{"compound": "cubic Fe", "space_group": "Im-3m", "system": "-0.8% biaxial strain in the (001) plane", "method": "MACE-MPA-0 (machine-learned potential)", "energy relative to the unstrained cell [meV/atom]": 1.324, "mean in-plane stress, positive in tension [GPa]": -2.221}
{"compound": "HgZnTe2", "space_group": "P3m1", "system": "-1.5% biaxial strain in the (0001) plane", "method": "PET-OMAD-S (machine-learned potential)", "energy relative to the unstrained cell [meV/atom]": 3.728, "mean in-plane stress, positive in tension [GPa]": -1.287}
{"compound": "Ru", "system": "+1.5% biaxial strain in the (0001) plane", "method": "GFN1-xTB (tight binding)", "energy relative to the unstrained cell [meV/atom]": 9.199, "mean in-plane stress, positive in tension [GPa]": 6.291}
{"compound": "SiO2", "space_group": "P6222", "system": "+2.4% biaxial strain in the (0001) plane", "method": "SevenNet-0 (machine-learned potential)", "energy relative to the unstrained cell [meV/atom]": 6.880, "mean in-plane stress, positive in tension [GPa]": 3.268}
{"compound": "monoclinic Pt₄PdNi₃Si₈", "space_group": "Pm", "system": "-2.4% biaxial strain in the (001) plane, other dimensions held", "method": "MACE-MPA-0 (machine-learned potential)", "energy relative to the unstrained cell [meV/atom]": 20.34, "mean in-plane stress, positive in tension [GPa]": -10.41}
{"compound": "rhombohedral ordered Ga₀.₅Al₀.₅As₀.₅Sb₀.₅", "space_group": "R3m", "system": "+1.5% uniaxial strain along [0001]", "method": "PBEsol", "energy relative to the unstrained cell [meV/atom]": 1.880, "uniaxial stress, positive in tension [GPa]": 1.618}
{"compound": "TaNbMo2S8", "space_group": "Imm2", "system": "+2% biaxial strain in the (010) plane", "method": "rev-vdW-DF2", "energy relative to the unstrained cell [meV/atom]": 12.03, "mean in-plane stress, positive in tension [GPa]": 5.043}
{"compound": "IrNi3Si4", "space_group": "Pm", "system": "-2% biaxial strain in the (100) plane", "method": "MACE-MPA-0 (machine-learned potential)", "energy relative to the unstrained cell [meV/atom]": 7.855, "mean in-plane stress, positive in tension [GPa]": -5.038}
{"compound": "beta-Si₃N₄", "space_group": "P6₃/m", "system": "-0.8% biaxial strain in the (0001) plane", "method": "RPBE", "remark": "doubtful: it includes the strain energy of another functional's geometry", "energy relative to the unstrained cell [meV/atom]": 7.694}
{"compound": "cubic Cs₂YAgF₆", "space_group": "Fm-3m", "system": "+4.5% biaxial strain in the (110) plane", "method": "r2SCAN", "energy relative to the unstrained cell [meV/atom]": 12.26, "mean in-plane stress, positive in tension [GPa]": 2.129}
{"compound": "trigonal GaAl₂N₃", "space_group": "P3m1", "system": "+1.5% biaxial strain in the (10-10) plane", "method": "PET-OMat-S (machine-learned potential)", "energy relative to the unstrained cell [meV/atom]": 5.887, "mean in-plane stress, positive in tension [GPa]": 5.667}
{"compound": "monoclinic Pb₃Sn₂S₅", "space_group": "C2/m", "system": "+2.25% shear strain between [100] and [010]", "method": "PBEsol", "energy relative to the unstrained cell [meV/atom]": 0.730, "shear stress [GPa]": 0.425}
{"compound": "hexagonal AgAlO₂", "space_group": "P6₃/mmc", "system": "+1.5% biaxial strain in the (0001) plane", "method": "PBEsol", "energy relative to the unstrained cell [meV/atom]": 5.037, "mean in-plane stress, positive in tension [GPa]": 5.107}
{"compound": "trigonal Ti₃Ta₃Al₂C₄", "space_group": "P-3m1", "system": "+0.8% biaxial strain in the (11-20) plane", "method": "MACE-MPA-0 (machine-learned potential)", "energy relative to the unstrained cell [meV/atom]": 1.954, "mean in-plane stress, positive in tension [GPa]": 2.989}
{"compound": "β-GaAlO₃", "system": "+1.2% biaxial strain in the (010) plane", "method": "MACE-MPA-0+D3(BJ) (machine-learned potential)", "energy relative to the unstrained cell [meV/atom]": 3.263, "mean in-plane stress, positive in tension [GPa]": 4.199}
{"compound": "tetragonal BaPbZr₂O₆", "space_group": "I4mm", "system": "+0.5% uniaxial strain along [100]", "method": "MACE-MPA-0 (machine-learned potential)", "energy relative to the unstrained cell [meV/atom]": 0.216, "uniaxial stress, positive in tension [GPa]": 0.902}